First-principles data

formula; space group; case; theory; remark; result
NiCu4; I4/mmm; -; PBEsol; -; energy of formation 0.01 eV per atom
hexagonal LaRu; P6₃/mmc, #194; (11-20) slab, 7.3 Å thick layer; r2SCAN; -; work function 3.12 eV
tetragonal Sc₂NiIn; P4/mmm, #123; (110) slab, 6.7 Å thick layer; r2SCAN; doubtful; density of states within about 0.2 eV of the Fermi level 0.706 states/eV per atom
Ba₃Pd₃Cu; -; (001) thin film, film thickness ~15 Å, plane indexed on the ordered lattice, Au replacing the outermost Pd atoms; HSE06; -; work function 2.33 eV